## gallium vacancy near the interface of Al2SiO5 with the (0001) surface of GaN, GaN side of interface 1, the Ga-face (0001) of GaN facing Al2SiO5, 6.1 Å in, 4 N neighbours
hybrid DFT (HSE06) results
remark: one site in one model; the defect moves or rebonds away from this site
net spin moment (charge state +3): 0.00 μB
shortest distance across the vacancy, N-N (charge state +3): 1.27 Å

## interstitial O near the interface of amorphous HfO2 on monolayer WS2, 0.3 Å into the monolayer WS2 from interface 1, bonded to 3 Hf at charge +1, bonded to 3 Hf at charge -2
HSE06+D3(BJ) results
remark: one site in one model; its depth differs with its charge
net spin moment (charge state -1): 1 μB
length of the O atom's shortest bond, to Hf (charge state -1): 2.152 Å
intrinsic atomic orbital (IAO) charge of the O atom (charge state -1): -0.56 e
largest Hirshfeld spin of one atom, on O (charge state -1): 0.56 μB

## N replacing O, plus added H, near the interface of an amorphous SiO2 layer on amorphous InGaZnO4, d_int = 1.1 Å (in a-InGaZnO4, from interface #2)
hybrid DFT (HSE06) results
remark: one site in one model; the passivant doesn't stay bonded at the defect; the defect moves or rebonds away from this site; its depth differs with its charge
net spin moment (charge state +4): 0.00 μB

## V_O + N near the interface of m-HfO2(001) on amorphous SiO2, defect depth 0.8 Å from interface 2, host m-HfO2
hybrid DFT (HSE06) results
remark: one site in one model
net spin moment (charge state +5): 0.00 μB
length of the N atom's shortest bond, to O (charge state +5): 1.230 Å
intrinsic atomic orbital (IAO) charge of the N atom (charge state +5): 0.34 e

## one Se atom on free-standing graphene with a single C vacancy whose 3 rim atoms are replaced by N, activated complex for permeation
rev-vdW-DF2 on r²SCAN+rVV10 geometries results
remark: bonds of the sheet break open
net spin moment: 1 μB

## F_Se defect in freestanding single-layer 2H-WSe2 at +2% biaxial strain
hybrid DFT (HSE06) results
remark: such sites, shapes and spins missed their lab check
net spin moment (charge -1): 0.0 μB
distance from the F atom to its nearest neighbour, W (charge -1): 2.13 Å
Bader charge of the F atom (charge -1): -0.77 e

## C_Si substitutional defect near the nitrided SiO2/4H-SiC(11-20) interface, 0.9 Å into the 4H-SiC from interface 1, at a site bonded to 1 C + 2 N + 1 O
hybrid DFT (HSE06) results
remark: one site in one model
net spin moment (charge state +2): 0.00 μB
length of the C atom's shortest bond, to O (charge state +2): 1.329 Å
intrinsic atomic orbital (IAO) charge of the C atom (charge state +2): 0.55 e

## an O vacancy near the interface of amorphous ZrO2 on amorphous Al2O3, 0.1 Å into the amorphous Al2O3 from interface 1, at a site bonded to 2 Al + 1 Zr
hybrid DFT (HSE06) results
remark: one site in one model
net spin moment (charge state +1): 1 μB
shortest distance across the vacancy, Al-Al (charge state +1): 3.43 Å
largest Hirshfeld spin of one atom, on Zr (charge state +1): 0.32 μB

## an adatom of Si on free-standing monolayer WSi2N4
hybrid DFT (HSE06) results
remark: such sites, shapes and spins missed their lab check
net spin moment (charge +1): 1 μB
net spin moment (charge 0): 2 μB
net spin moment (charge -1): 1 μB

## one Se atom on free-standing monolayer h-BN with a four-atom hole (one N and its three neighbours) whose 6 rim atoms are replaced by O, activated complex for permeation
RPBE-D3(0) on r²SCAN+rVV10 geometries results
net spin moment: 2 μB

## SiO2 on fully strained Si0.75Ge0.25(001) (a∥ = a_Si), Si dangling bond (backed by two Si and one Ge, a model of the Pb1 centre) with added H near the interface, in the Si0.75Ge0.25, 1.0 Å away from interface 1
hybrid DFT (HSE06) results
remark: one site in one model
net spin moment (charge state 0): 0.00 μB

## missing O atom with H added, near the boundary of amorphous HfO2 on amorphous InGaZnO4, d_int = 6.3 Å (in a-InGaZnO4, from interface #1)
hybrid DFT (HSE06) results
remark: one site in one model; the passivant doesn't stay bonded at the defect; its depth differs with its charge
net spin moment (charge state +1): 0.00 μB
length of the H atom's shortest bond, to O (charge state +1): 1.033 Å
intrinsic atomic orbital (IAO) charge of the H atom (charge state +1): 0.37 e